DFT results

Task: estimate the scalar-relativistic ωB97M-V result for an isolated neutral I–Xe atom pair (classical trajectories on the repulsive branch of the lowest potential curve found, at the stated c.m. energy) (remark: not checked against measurements).
Answer: transport cross-section σtr at E = 100 eV 6.64 Å², transport cross-section σtr at E = 300 eV 4.04 Å², transport cross-section σtr at E = 1000 eV 2.20 Å² and transport cross-section σtr at E = 3000 eV 1.16 Å²

Q: What does scalar-relativistic LDA give for an isolated neutral Rb–Hf atom pair (classical trajectories on the repulsive branch of the lowest potential curve found, at the stated c.m. energy) (remark: not checked against measurements)?
A: The transport cross-section σtr at E = 100 eV is 5.08 Å², the transport cross-section σtr at E = 300 eV is 3.20 Å², the transport cross-section σtr at E = 1000 eV is 1.78 Å² and the transport cross-section σtr at E = 3000 eV is 0.993 Å².

Task: estimate the scalar-relativistic CCSD(T) result for an isolated neutral P–Au atom pair (classical trajectories on the repulsive branch of the lowest potential curve found, at the stated c.m. energy) (remark: not checked against measurements).
Answer: transport cross-section σtr at E = 100 eV 4.04 Å², transport cross-section σtr at E = 300 eV 2.57 Å² and transport cross-section σtr at E = 1000 eV 1.38 Å²

Q: What does scalar-relativistic LDA give for an isolated neutral Se–Hg atom pair (classical trajectories on the repulsive branch of the lowest potential curve found, at the stated c.m. energy) (remark: not checked against measurements)?
A: The transport cross-section σtr at E = 100 eV is 4.89 Å², the transport cross-section σtr at E = 300 eV is 3.22 Å², the transport cross-section σtr at E = 1000 eV is 1.86 Å² and the transport cross-section σtr at E = 3000 eV is 1.02 Å².

Q: What does scalar-relativistic LDA give for an isolated pair of neutral Be and Kr atoms (lowest electronic state found, classical scattering by the repulsive part of the potential, by centre-of-mass energy) (remark: not checked against measurements)?
A: The transport cross-section σtr at E = 100 eV is 2.33 Å², the transport cross-section σtr at E = 300 eV is 1.16 Å², the transport cross-section σtr at E = 1000 eV is 0.492 Å² and the transport cross-section σtr at E = 3000 eV is 0.187 Å².

Q: What does scalar-relativistic Hartree-Fock give for an isolated neutral Al–Ag atom pair (classical trajectories on the repulsive branch of the lowest potential curve found, at the stated c.m. energy) (remark: not checked against measurements)?
A: The transport cross-section σtr at E = 100 eV is 3.68 Å², the transport cross-section σtr at E = 300 eV is 2.26 Å², the transport cross-section σtr at E = 1000 eV is 1.12 Å² and the transport cross-section σtr at E = 3000 eV is 0.537 Å².

Task: estimate the scalar-relativistic Hartree-Fock result for an isolated pair of neutral Mg and Ru atoms (lowest electronic state found, classical scattering by the repulsive part of the potential, by centre-of-mass energy) (remark: not checked against measurements).
Answer: transport cross-section σtr at E = 100 eV 3.60 Å², transport cross-section σtr at E = 300 eV 2.11 Å², transport cross-section σtr at E = 1000 eV 1.03 Å² and transport cross-section σtr at E = 3000 eV 0.488 Å²

Q: What does scalar-relativistic PBE0 give for an isolated neutral B–S atom pair (classical trajectories on the repulsive branch of the lowest potential curve found, at the stated c.m. energy) (remark: not checked against measurements)?
A: The transport cross-section σtr at E = 100 eV is 1.87 Å², the transport cross-section σtr at E = 300 eV is 0.906 Å², the transport cross-section σtr at E = 1000 eV is 0.364 Å² and the transport cross-section σtr at E = 3000 eV is 0.130 Å².

Q: What does scalar-relativistic LDA give for an isolated neutral Ag–Hg atom pair (classical trajectories on the repulsive branch of the lowest potential curve found, at the stated c.m. energy) (remark: not checked against measurements)?
A: The transport cross-section σtr at E = 100 eV is 5.71 Å², the transport cross-section σtr at E = 300 eV is 3.73 Å², the transport cross-section σtr at E = 1000 eV is 2.14 Å² and the transport cross-section σtr at E = 3000 eV is 1.21 Å².

Q: What does scalar-relativistic LDA give for an isolated pair of neutral Rh and Bi atoms (lowest electronic state found, classical scattering by the repulsive part of the potential, by centre-of-mass energy) (remark: not checked against measurements)?
A: The transport cross-section σtr at E = 100 eV is 5.68 Å², the transport cross-section σtr at E = 300 eV is 3.76 Å², the transport cross-section σtr at E = 1000 eV is 2.17 Å² and the transport cross-section σtr at E = 3000 eV is 1.22 Å².

Q: What does scalar-relativistic LDA give for an isolated neutral Na–V atom pair (classical trajectories on the repulsive branch of the lowest potential curve found, at the stated c.m. energy) (remark: not checked against measurements)?
A: The transport cross-section σtr at E = 100 eV is 2.80 Å², the transport cross-section σtr at E = 300 eV is 1.48 Å², the transport cross-section σtr at E = 1000 eV is 0.686 Å² and the transport cross-section σtr at E = 3000 eV is 0.305 Å².

Q: What does scalar-relativistic ωB97M-V give for an isolated pair of neutral N and Os atoms (lowest electronic state found, classical scattering by the repulsive part of the potential, by centre-of-mass energy) (remark: not checked against measurements)?
A: The transport cross-section σtr at E = 100 eV is 2.61 Å², the transport cross-section σtr at E = 300 eV is 1.66 Å², the transport cross-section σtr at E = 1000 eV is 0.872 Å² and the transport cross-section σtr at E = 3000 eV is 0.418 Å².

Task: estimate the scalar-relativistic ωB97M-V result for an isolated neutral Ba–Au atom pair (classical trajectories on the repulsive branch of the lowest potential curve found, at the stated c.m. energy) (remark: not checked against measurements).
Answer: transport cross-section σtr at E = 100 eV 5.83 Å², transport cross-section σtr at E = 300 eV 3.89 Å², transport cross-section σtr at E = 1000 eV 2.30 Å² and transport cross-section σtr at E = 3000 eV 1.29 Å²

Task: estimate the scalar-relativistic CCSD(T) result for an isolated neutral Al–Te atom pair (classical trajectories on the repulsive branch of the lowest potential curve found, at the stated c.m. energy) (remark: not checked against measurements; less sure, as one determinant describes the pair poorly).
Answer: transport cross-section σtr at E = 1000 eV 1.22 Å² and transport cross-section σtr at E = 3000 eV 0.572 Å²

Task: estimate the scalar-relativistic r2SCAN result for an isolated neutral Zr–La atom pair (classical trajectories on the repulsive branch of the lowest potential curve found, at the stated c.m. energy) (remark: not checked against measurements).
Answer: transport cross-section σtr at E = 100 eV 5.51 Å², transport cross-section σtr at E = 300 eV 3.52 Å², transport cross-section σtr at E = 1000 eV 1.92 Å² and transport cross-section σtr at E = 3000 eV 1.04 Å²

Task: estimate the scalar-relativistic ωB97M-V result for an isolated neutral W–Au atom pair (classical trajectories on the repulsive branch of the lowest potential curve found, at the stated c.m. energy) (remark: not checked against measurements).
Answer: transport cross-section σtr at E = 100 eV 5.49 Å², transport cross-section σtr at E = 300 eV 3.68 Å², transport cross-section σtr at E = 1000 eV 2.22 Å² and transport cross-section σtr at E = 3000 eV 1.31 Å²